With r2SCAN+rVV10, we obtain for a short-circuited NiAl(001)/Zn0.67Mg0.33O(0001)/NiAl(001) capacitor with a wurtzite film and Al-terminated electrodes (8 cation planes thick, ordered alloy with zigzag chains of the rarer cation, CsCl-type NiAl strained to fit the film, single domain, at the interface that the polarization points away from) (remark: not checked against measurements; an interface reacted) an interplanar distance from the film's interfacial cation layer to the nearest electrode plane of 2.42 angstrom, a corrugation of the electrode plane nearest the film of 0.05 angstrom, a Bader charge summed over the near half of the electrode, per interface area of 7.07 e/nm², an average Bader charge per O atom in the film's outermost O layer of -1.54 e and a height of the film's outermost O atom relative to its last cation plane of 0.66 angstrom. Calculations on the reaction SiH2Cl2* → SiHCl2* + H* on Si-terminated PtSi(011) (axes b < a < c) precovered with 4.4 PF3 per nm² (1.58 nm² cell) with r2SCAN+rVV10//rev-vdW-DF2 (remark: the same calculation in rev-vdW-DF2 missed its lab check on clean surfaces' barriers; the layer has a lower arrangement that the search missed; the barrier may be too high, as the path starts above the reactants' lowest state; the layer rearranges into a higher form than its reference, and a lower one may exist; the search may have missed a lower arrangement of the layer) yield an ETS − EIS, with the adsorbed reactant as initial state of 0.78 eV, an energy of the activated complex relative to the reactant in the gas phase of 0.49 eV and a transition-state energy relative to that on the clean surface, both referenced to the gas phase of 0.59 eV. Calculations on the first intermediate in the aqueous cleavage of the Zn-O bond of Zn(OH)(H2O)2-OSn(OH)3 (a cluster model of an oxide of In, Ga, Zn or Sn, such as IGZO or ITO) by H2O2 (keeping its O-O bond) (3 further explicit waters, etchant at 1 mol/L, a path on which the metal first binds the new group; at this point: with the bond whole and a new group other than water on the metal) with B3LYP-D4/C-PCM yield a r(Zn–O_leaving) of 2.023 angstrom. With transition-state theory with Eckart tunneling on ωB97M-V//ωB97X-D3(BJ), we obtain for the gas-phase abstraction Sc(Me-amd)Cp2 + OH → Sc(CH3NC(CH2)NCH3)Cp2 + H2O (Me-amd: N,N'-dimethylacetamidinate) (remark: not checked against measurements) a log10 of the reaction efficiency k/k_coll at 100 °C in the high-pressure limit of -4.9, a log10 of the reaction efficiency k/k_coll at 200 °C in the high-pressure limit of -4.8, a log10 of the reaction efficiency k/k_coll at 300 °C in the high-pressure limit of -4.8 and a log10 of the reaction efficiency k/k_coll at 400 °C in the high-pressure limit of -4.7. Calculations on a Zn atom (neighbours O at 1.96, 2.00 and 2.03 Å; H at 1.57 Å; nearest metal Zn at 2.72 Å; 1.57 Å from the defect) at an O vacancy with one H 2.3 Å away (charge +1; as H on metal; the missing O was bonded to 1 In, 1 Ga and 2 Zn; the metals nearest to the vacant site are Ga at 2.0 Å, Zn at 2.2 Å, Zn at 2.4 Å, In at 3.0 Å and Ga at 3.1 Å) in amorphous InGaZnO4 (a-InGaZnO4) with r2SCAN ΔSCF (remark: not checked against measurements; a learned potential made the glass; without the cell's charged background, about 0.2 eV higher per unit of positive charge) yield a core-electron binding energy shift ΔCEBE of Zn 2p from the Zn mean in the defect-free film of 0.10 eV. Calculations on CH3CHO adsorbed on Al/Cu-terminated η2-CuAl(001) (axes b < c < a) with detailed balance with unit sticking on RPBE//rev-vdW-DF2 (remark: the same calculation in rev-vdW-DF2 missed its lab check on binding energies) yield a common logarithm of the desorption rate coefficient k_des in s⁻¹ at 200 °C of 5.4, a common logarithm of the desorption rate coefficient k_des in s⁻¹ at 300 °C of 7.5 and a common logarithm of the desorption rate coefficient k_des in s⁻¹ at 400 °C of 9.0. With ωB97X-D3(BJ), we obtain for the gas-phase reaction Ru(C2H5)Cp(CO)2 + Si(O)(OSiH3)2 → Ru(OSi(OSiH3)2(CH2CH3))Cp(CO)2 (second reactant: a molecular model of a silanone, which is an Si=O; surface modeled: silica) a ruthenium–carbon distance across the broken bond in the product of 4.82 angstrom, a Mayer's bond order for the ruptured ruthenium-carbon bond in the reaction product of 0.00, a product Ru-O bond length (bond formed by the reaction) of 2.05 angstrom, a product Mayer bond order for the newly created Ru–O bond of 0.63, a product Si-C bond length (bond formed by the reaction) of 1.86 angstrom and a product Mayer bond order for the newly created Si–C bond of 1.14. Calculations on the aqueous cleavage of the Ge-O bond of Ge(GeH3)3-OGeH3 (a cluster model of germanium's native oxide) by HF with H3O⁺ (associative mechanism, 3 additional explicit waters, preformed etchant complex at 1 mol/L) with ωB97M-V/SMD//B3LYP-D4 (remark: this method missed its lab check) yield a gas-phase electronic contribution to the activation free energy at 25 °C of -111.9 kJ mol⁻¹, a solvation part of ΔG_act (continuum model, T = 25 °C) of 54.3 kJ mol⁻¹, a ΔZPVE term in ΔG‡ (25 °C) of 9.5 kJ mol⁻¹, a thermal enthalpy component of the free energy barrier at 25 °C of 1.9 kJ mol⁻¹ and an activation entropy term −TΔS‡ at 25 °C of 55.0 kJ mol⁻¹. With DFT-r2SCAN, we obtain for Cl impurity at the hcp Ru (20-21)[1-210] symmetric tilt GB (taking the place of ruthenium atoms, 4.18 solute atoms per square nanometre) (remark: the solute changed the boundary's structure) a shortest Cl–Ru interatomic distance of 2.32 angstrom, a minimum Cl-Cl distance of 2.70 angstrom, a Bader charge qB of the Cl impurity of -0.53 e and an expansion normal to the boundary relative to the clean boundary of -0.01 angstrom. Calculations on TiI4 on Al-terminated Al3Ti(110) with 3.6 preadsorbed CH3CH(CH2)CH3 per nm² (slab cell with a surface area of 1.4 nm²) with rev-vdW-DF2 (remark: it may split as it lands) yield a net Bader charge of the adsorbate of -0.14 e, a work function shift upon adsorption of 0.36 eV and a highest adsorbate normal-mode frequency (harmonic approximation) of 314 cm^-1. Calculations on a substitutional iron impurity at the gallium site complexed with a substitutional germanium impurity at the gallium site in wurtzite GaN (lowest-energy structure taken separately for each charge) with DD-r2SCAN (remark: not checked against measurements) yield a min eig(Pij), elastic dipole tensor, q = +1, EF − E_VBM = 0 (positive for expansion) of -1.7 eV, an intermediate principal component of the defect elastic dipole in charge state +1, Fermi energy at the valence-band maximum, positive for a defect that expands the host of 1.3 eV and a highest elastic dipole principal value for the defect with charge +1, Fermi level at the top of the valence band (expansion positive) of 1.5 eV. Calculations on one impact of a neutral 50 eV Ar atom on β-Si3N4(0001) with 6.0 NH2/nm² and 6.0 NH/nm² after substituting Cl for 6.0 NH2/nm² (normal incidence, aimed 0.1 Å from the highest Si atom, on a line passing 1.00 Å from an Cl 1.7 Å above the top and 0.10 Å from an Si 0.1 Å below the top, slab at 0 K) with r2SCAN molecular dynamics (remark: not checked against measurements; one trajectory, not a mean) yield an energy along the normal that the Cl ejected from the front lacks to escape of 0.12 eV and a lateral kinetic energy of the Cl ejected from the front (as it comes clear) of 0.87 eV. With rev-vdW-DF2, we obtain for BH3* → BH2* + H* on Ir(111) precovered with 21.3 B/nm² (slab cell with a surface area of 1.03 nm²) (remark: the surface itself rearranges; the layer rearranges into a higher form than its reference, and a lower one may exist; the search may have missed a lower arrangement of the layer) a length of the breaking B-H bond in the transition state of 1.63 angstrom, a TS imaginary mode frequency with a frozen slab (absolute value) of 679 cm^-1, a net atomic Bader charges summed over the adsorbate in the transition state of -0.28 e and a zero-point energy correction to the forward activation energy of -0.08 eV. With DFT-PBEsol, we obtain for an α-In2Se3-type monolayer of GaInSe3 (Se-Ga-Se-In-Se from the bottom) (the polar form is the one with its fourfold metal below, in a form with sixfold metals and the middle anion centred (AbCaB), on the polar form's lattice) (remark: not checked against measurements) a relative energy (polar phase set to zero) of 410.34 meV per 5-atom cell. With DD-r2SCAN, we obtain for a substitutional fluorine impurity at the oxygen site complexed with a beryllium vacancy in alpha-BeO (lowest-energy structure taken separately for each charge) (remark: not checked against measurements) a min eig(Pij), elastic dipole tensor, q = -1, EF − E_VBM = 0 (positive for expansion) of 0.6 eV, an intermediate principal component of the defect elastic dipole in charge state -1, Fermi energy at the valence-band maximum, positive for a defect that expands the host of 6.9 eV and a highest elastic dipole principal value for the defect with charge -1, Fermi level at the top of the valence band (expansion positive) of 7.6 eV. With r2SCAN-D4//ωB97X-D3(BJ), we obtain for the gas-phase ligand exchange Ir(EtCp)(cod) + AlCl3 → Ir(cod)Cl + Al(EtCp)Cl2 (cod: 1,5-cyclooctadiene) (remark: not checked against measurements) an enthalpy of reaction at 298 K of 139.7 kJ mol⁻¹. Calculations on the surface reaction CH3CO_ads → CH3_ads + CO_ads on Rh(111) with an O precoverage of 11.9 × 10¹⁴ atoms/cm² (slab cell with a surface area of 1.01 nm²) with harmonic transition-state theory on r2SCAN+rVV10//rev-vdW-DF2 (remark: the same calculation in rev-vdW-DF2 missed its lab check on clean surfaces' barriers; the slab's lower magnetic state isn't used) yield a log10 k_fwd (s⁻¹) at 200 °C of -0.3, a log10 k_fwd (s⁻¹) at 300 °C of 2.0, a log10 k_fwd (s⁻¹) at 400 °C of 3.6 and a log₁₀(k_−1/s⁻¹), reverse step, per site with θ = 1 for each reacting adsorbate, T = 300 °C of -3.1. Calculations on diffusion of the pair of substitutional Ge and a vacancy on Si sites along the (114)[1-10] symmetric tilt grain boundary in C11b WSi2 with DFT-PBEsol (remark: not checked against measurements) yield a barrier height for diffusive migration along [1-10] of 1.90 eV, a barrier height for diffusive migration along [22-1] of 2.80 eV and a migration barrier along the easiest direction, referenced to bulk of 1.08 eV. Calculations on the reaction Cu(P(CH3)3)Cp(g) + 17/2 H2O2(g) → Cu(s) + P(CH3)3(g) + CO2(g) + 4 CO(g) + 11 H2O(g) with ωB97M-V with measured sublimation enthalpies (remark: this method missed its lab check) yield a ΔH_298K for the reaction of -25.47 eV. Calculations on gaseous LuH2 (name: lutetium dihydride) with G0W0@ωB97X-D3(BJ)//ωB97X-D3(BJ) (remark: not checked against measurements) yield an ionisation energy of occupied level 1, counted from the highest, degenerate levels grouped of 6.6 eV, an ionisation energy of occupied level 2, counted from the highest, degenerate levels grouped of 9.4 eV, an ionisation energy of occupied level 3, counted from the highest, degenerate levels grouped of 9.7 eV, an ionisation energy of occupied level 4, counted from the highest, degenerate levels grouped of 10.5 eV, an ionisation energy of occupied level 5, counted from the highest, degenerate levels grouped of 10.8 eV and an ionisation energy of occupied level 6, counted from the highest, degenerate levels grouped of 16.7 eV. With DFT-HSE06, we obtain for a substitutional nitrogen impurity at the oxygen site in HfZrO4 (space group Pc, no. 7) (O site, CN = 2 Hf + 1 Zr, ⟨d⟩ = 2.11 Å, M = 1 μB (q = +2) and 0 μB (q = +1), metastable geometry for q = +1) (remark: the host also self-traps holes; such energies were too low in their lab check) a vertical emission energy for radiative capture of a hole by the defect in charge state +1 of 0.91 eV and a vertical absorption energy for exciting a valence band electron to the defect at charge +2 of 3.39 eV. Calculations on a rutile cell of 16 TiO2 formula units in which 1 Y and 1 V occupy Ti sites (most stable configuration found, fully relaxed cell, monoclinic Cm, parent rutile axes with a ≤ b, monodomain, constant strain, T = 0 K) with DFT-PBEsol (remark: the same calculation in r2SCAN+rVV10 missed its lab check; the rutile cell can't hold a distortion that may lower it; the cell is polar, so this may be a frozen ferroelectric's response; its symmetry isn't settled; undoped rutile TiO2 comes out much too soft) yield an orientationally averaged static dielectric constant of 225, a lower bound on the static permittivity along a of 150, a lower bound on the static permittivity along b of 150 and a c-axis static κ of 303. Calculations on interstitial H in a TiN(001)/a-ZrO2/TiN(001) stack with an excess of 5.2 O per nm² (interface 1, 2.7 Å on the electrode side, density per area 8.6×10¹³ cm⁻²) with LAK (remark: one site in one model; only its sign was checked against measurements) yield a ΔΦe, positive for increasing effective work function of -0.04 eV. Calculations on gaseous Mo(OMe) (name: methoxomolybdenum) with binary-encounter-Bethe (BEB) theory on G0W0 levels//ωB97X-D3(BJ) (remark: not checked against measurements) yield a total electron impact ionisation cross-section at 8 eV of 0.133 Å², a total electron impact ionisation cross-section at 10 eV of 0.989 Å², a total electron impact ionisation cross-section at 12 eV of 2.14 Å², a total electron impact ionisation cross-section at 15 eV of 3.74 Å², a total electron impact ionisation cross-section at 20 eV of 6.29 Å² and a total electron impact ionisation cross-section at 30 eV of 9.38 Å².